DFT (r2SCAN) run on YGe64 in No. 215, Co interstitial defect (remark: with one Ge atom pushed out of its site, with the framework broken) finished: E_bind (single Co interstitial) = -0.76 eV
DFT (LDA) run on ZnTi4N3 in P63/mmc, interstitial Co finished: E_bind (single Co interstitial) = 0.46 eV, lattice volume expansion due to a single cobalt interstitial = 2.2 Å3, total magnetic moment of the cell with one extra Co atom relative to the pristine cell = 0.00 Bohr magnetons
DFT (r2SCAN) run on Hf3ZrN4 in No. 194, Co interstitial defect finished: E_bind (single Co interstitial) = -5.87 eV, lattice volume expansion due to a single cobalt interstitial = 16.9 Å3, total magnetic moment of the cell with one extra Co atom relative to the pristine cell = 0.00 Bohr magnetons
DFT (r2SCAN) run on Ti3GaC in No. 63, Co interstitial defect finished: E_bind (single Co interstitial) = -2.36 eV, lattice volume expansion due to a single cobalt interstitial = 11.7 Å3, total magnetic moment of the cell with one extra Co atom relative to the pristine cell = 0.00 Bohr magnetons
DFT (r2SCAN) run on MAX-phase Mo2GaC, Co interstitial defect finished: E_bind (single Co interstitial) = -1.11 eV, lattice volume expansion due to a single cobalt interstitial = 7.0 Å3, total magnetic moment of the cell with one extra Co atom relative to the pristine cell = 0.00 Bohr magnetons
DFT (r2SCAN) run on In3AlN4 in No. 8, Co interstitial defect (remark: may include the filling of a band, with the framework broken) finished: E_bind (single Co interstitial) = -3.35 eV
DFT (r2SCAN) run on TiTaSi in No. 70, Co interstitial defect finished: E_bind (single Co interstitial) = -2.43 eV, lattice volume expansion due to a single cobalt interstitial = 10.7 Å3, total magnetic moment of the cell with one extra Co atom relative to the pristine cell = 0.00 Bohr magnetons
DFT (r2SCAN) run on Zr6C3O2 in No. 12, Co interstitial defect finished: E_bind (single Co interstitial) = -1.68 eV, lattice volume expansion due to a single cobalt interstitial = 10.1 Å3, total magnetic moment of the cell with one extra Co atom relative to the pristine cell = 0.00 Bohr magnetons
DFT (r2SCAN) run on Sc5Zr3N8 in No. 166, Co interstitial defect finished: E_bind (single Co interstitial) = -5.88 eV, lattice volume expansion due to a single cobalt interstitial = 14.9 Å3, total magnetic moment of the cell with one extra Co atom relative to the pristine cell = 0.00 Bohr magnetons
r2SCAN+U run on Ba2FeUO6 in Fm-3m, interstitial Co (remark: with the framework broken) finished: E_bind (single Co interstitial) = -3.63 eV
DFT (r2SCAN) run on HfTaN in P4/nmm, interstitial Co finished: E_bind (single Co interstitial) = -4.65 eV, lattice volume expansion due to a single cobalt interstitial = 17.3 Å3, total magnetic moment of the cell with one extra Co atom relative to the pristine cell = 0.00 Bohr magnetons
r2SCAN+rVV10 run on Hg3BeSe4 in No. 121, Co interstitial defect (remark: with one Hg atom pushed out of its site, may include the filling of a band, with the framework broken) finished: E_bind (single Co interstitial) = -1.81 eV
r2SCAN+rVV10 run on AgIn3P2Te2 in P-4m2, interstitial Co (remark: with one In atom pushed out of its site, may include the filling of a band, with the framework broken) finished: E_bind (single Co interstitial) = -1.79 eV
DFT (r2SCAN) run on Cr5N6 in P63/mcm, interstitial Co (remark: may include the filling of a band) finished: E_bind (single Co interstitial) = -1.05 eV
DFT (r2SCAN) run on CdO in Fm-3m, interstitial Co finished: E_bind (single Co interstitial) = -3.11 eV, lattice volume expansion due to a single cobalt interstitial = 23.8 Å3, total magnetic moment of the cell with one extra Co atom relative to the pristine cell = 2.97 Bohr magnetons
DFT (r2SCAN) run on HgCd2O3 in No. 166, Co interstitial defect (remark: may include the filling of a band) finished: E_bind (single Co interstitial) = -1.48 eV